At the r2SCAN+rVV10 level, a sheet of hafnium disulfide (HfS2) (space group R-3m, #166) (2-layer stack) shows an electron affinity of 5.19 eV.
At the r2SCAN+D3(BJ) level, HfZrSn2S8 (space group P2/m) shows an electron effective mass of 0.41 electron masses.
At the r2SCAN meta-GGA level, a neutral vacancy on the Cr sublattice (V_Cr) (site 2 of 2) in ZnCr2SnO6 (space group R3, #146) (40-atom cell, μi = μi(pure element)) shows a formation energy of 6.62 eV.
According to r2SCAN+D4, CsO3Br (space group R3m, #160) has a formation energy of -0.78 eV per atom. When it is measured, the formation enthalpy is -374.5 kJ/mol, or -0.7763 eV/atom (single crystal, 298 K).
At the DFT (PBEsol) level, a (0 1 0)-oriented Na2CrF4 surface (space group P2_1/c, #14) (14.0 Å thick film) shows a magnetic moment of 0.57 μB per atom.
At the r2SCAN+D3(BJ) level, a sheet of AgSeO3 (space group P2_1/m, #11) (2-layer stack) shows a cleavage energy of 0.62 J/m².
At the DFT (PBEsol) level, Al substituting for Co in WCo (space group P63/mmc) (1 in 18) shows a density of states within about 0.4 eV of the Fermi level of 0.919 states/eV per atom.
According to r2SCAN+D3(BJ), a neutral vacancy on the Te sublattice (V_Te) in RhTe6Cl3 (space group R-3c, #167) (40-atom cell, μi = μi(pure element)) has a formation energy of 1.29 eV.
At the DFT (PBEsol) level, a neutral vacancy on the La sublattice (V_La) (next to 1 Ag, 4 Al and 9 La) in La4AgAl (space group P4/mmm, #123) (24-atom supercell) shows a density of states within about 0.4 eV of the Fermi level of 1.053 states/eV per atom.
According to r2SCAN+SOC, a (1 1 1)-oriented Cs2BiF6 surface (space group Fm-3m, #225) (21.5 Å thick film) (remark: doubtful: the average over energy may be far from the value at the Fermi level itself, and can even change the other way) has a density of states within about 0.2 eV of the Fermi level of 0.547 states/eV per atom.
According to HSE06 hybrid DFT, a (1 1 0)-oriented V5WRu4 surface (space group P4/mmm, #123) (4.2 Å thick film) has a calculated band gap of 0.00 eV.
At the HSE06 hybrid DFT level, Lu substituting for Ca in CaAl4O7 (space group C2/c) (1 in 4) shows a calculated widest gap near the Fermi level of 5.540 eV and a calculated gap between filled and empty levels of 0.000 eV.
According to r2SCAN+SOC, the (001) surface of V3Ru (space group Cmcm) (4.2 Å film) has a surface energy of 2.98 J/m².
According to DFT (PBEsol), a (1 0 0)-oriented Cu8Sn surface (space group I4/mmm, #139) (7.8 Å thick film) has a work function of 4.56 eV.
At the rVV10 level, a sheet of α-triniobium octabromide (2-layer stack) shows a cleavage energy of 0.36 J/m².
At the DFT (PBEsol) level, neutral H at an interstitial site (H_i) in Hf6TiN7 (space group R-3, #148) (28-atom cell, μi = μi(pure element)) shows a formation energy of 1.49 eV.
At the DFT (PBEsol) level, RhPtPd2Ga2 (space group Pmc21) shows an elastic Debye temperature of 313.6 K.
According to r2SCAN+D3(BJ)-ATM, a neutral Sn-on-Se antisite (site 2 of 3) in TaSn4S7Se3 (space group P3m1) (45-atom cell, from the pure elements) has a formation energy of 1.44 eV.
According to SevenNet-0 (machine-learned potential), In2MnZr2Se6 (space group C2/m, #12) has a formation energy of -0.89 eV per atom.
According to r2SCAN+D3(BJ), Pd5SnTe2 (space group Fmmm, #69) has a lattice constant a of 5.674 Å, a lattice constant b of 5.675 Å, a lattice constant c of 19.56 Å, a density of 9.553 g/cm³, a mean distance to the nearest neighbour of 2.685 Å and a mean distance from Te to its 4 nearest neighbours of 2.641 Å.
According to r2SCAN meta-GGA, a neutral vacancy on the In sublattice (V_In) in MgInAl (space group I4mm, #107) (27-atom supercell) has a mean outward shift of the defect site's first shell of neighbours of -0.065 Å and a largest shift of a host atom of 0.188 Å.
According to MS-PBEl, Ba substituting for Rb in RbBeCl3 (space group C2/m) (1 in 6) has a net spin moment of the cell of 1.002 μB and a largest spin moment on one atom of 0.111 μB.
At the SG4 level, a neutral Pd vacancy (site 4 of 4) in HfZrTiPd4As4 (space group P1) (33-atom cell, from the pure elements) (remark: doubtful: it includes the strain energy of another functional's geometry) shows a formation energy of 1.37 eV.
At the r2SCAN meta-GGA level, BaSr2Ag3O6 (space group C2/m, #12) shows a formation energy of -1.64 eV per atom.
At the PET-OMat-S (machine-learned potential) level, neutral H at an interstitial site (H_i) in Sr2SnSb2 (space group P4/mbm, #127) (30-atom cell, μi = μi(pure element)) shows a formation energy of 0.17 eV.
According to r2SCAN meta-GGA, a (0 0 1)-oriented SrAgBi surface (space group P4/nmm, #129) (7.5 Å thick film) has a surface energy of 0.35 J/m².
According to r2SCAN meta-GGA, Fe substituting for Rh in CrRh3 (space group Pm-3m) (1 in 24) (remark: doubtful: two programs disagree under PBEsol) has a net spin moment of the cell of 17.87 μB and a largest spin moment on one atom of 3.322 μB.
At the HSE06 hybrid DFT level, KSrRhH6 (space group F-43m, #216) shows a volume of 12.9 Å³ per atom.
At the HSE06 hybrid DFT level, substitutional Hf on the Zr site (Hf_Zr) in Zr2MoFe3 (space group R-3m, #166) (1 of 12 replaced) shows a density of states within about 0.4 eV of the Fermi level of 0.517 states/eV per atom, a spin polarisation near the Fermi level of 0.18 %, a net spin moment of the cell of 0.700 μB and a largest spin moment on one atom of 2.980 μB.
At the HSE06 hybrid DFT level, a (1 1 1)-oriented Y2Ni6B surface (space group Fm-3m, #225) (17.8 Å thick film) shows a work function of 3.78 eV.
According to WC, the (111) surface of Nb2Ru6B (space group Fm-3m) (18.2 Å film) has a work function of 5.07 eV.
At the r2SCAN meta-GGA level, a neutral vacancy on the Ti sublattice (V_Ti) in TiNbAlN (space group P-6m2, #187) (32-atom cell, μi = μi(pure element)) shows a formation energy of 3.10 eV.